| Crystal | Case | Theory | Remark | Result |
|---|---|---|---|---|
| dried amorphous SiO2, with strained, exposed Si and 1.4 free OH per nm² | reaction O-H* + InMe3 → O-InMe2* + CH4 (first ligand exchange), 1.45 nm² cell | transition-state theory on HSE06-D3(BJ)//r²SCAN+rVV10 | r2SCAN+rVV10 missed its lab check on barriers; may bind too strongly, as part of the slab is held; one patch of a glass that a learned potential made | log10 surface reaction rate constant (s⁻¹, from the adsorbed state, 100 °C) 6.2; log10 surface reaction rate constant (s⁻¹, from the adsorbed state, 200 °C) 7.4; log10 surface reaction rate constant (s⁻¹, from the adsorbed state, 300 °C) 8.2; log10 surface reaction rate constant (s⁻¹, from the adsorbed state, 400 °C) 8.8 |
| NH<sub>2</sub>/NH-terminated β-Si<sub>3</sub>N<sub>4</sub>(0001) (6.0 NH<sub>2</sub>/nm², 6.0 NH/nm²) | etch step (*N)2(*NH)ZrF + HF(g) + H2O(g) → (*N)2ZrF2···*NH2 + H2O(g) (HF adding across the Zr-N back bond (to *NH), with H2O as the proton's relay; Zr in place of the reacting Si atom; the site also has a dative bond to *NH), lateral cell size: 1.50 nm² | transition-state theory on r²SCAN+rVV10 | this method missed its lab check on barriers; a proton is already shared or passed in the adsorbed state | log10 of the elementary-step rate constant in s⁻¹ from the adsorbed state at T = 25 °C 3.4; log10 of the elementary-step rate constant in s⁻¹ from the adsorbed state at T = 250 °C 7.2; log10 of the elementary-step rate constant in s⁻¹ from the adsorbed state at T = 600 °C 9.1 |